First-principles data

Formula; Case; Method; Remark; Result
P_Ge or P_Si at the Si0.5Ge0.5/Si(001) interface; 1.69 x 10^14 cm^-2; DFT-r2SCAN; the alloy is an ordered stand-in; "site energy w.r.t. the main interface site (substitutional, bulk-like Si) 0.00 eV; relative energy ΔE (Si site, Si atomic layer 6, main interface site = 0) 0.00 eV; solute energy relative to the main interface site (Si site, third atomic layer on the Si side) 0.00 eV; energy at the substitutional site in the second Si atomic layer relative to the main interface site 0.02 eV; relative energy when substituting for Si in the first Si atomic layer (main interface site = 0) 0.06 eV; energy with respect to the main interfacial site when replacing germanium in the first atomic layer of Si0.5Ge0.5 0.07 eV"
La2Si2O7(001)/RuO2(101) junction; -; r2SCAN+rVV10; this method missed its lab check; out-of-plane high-frequency dielectric constant of the film 3.27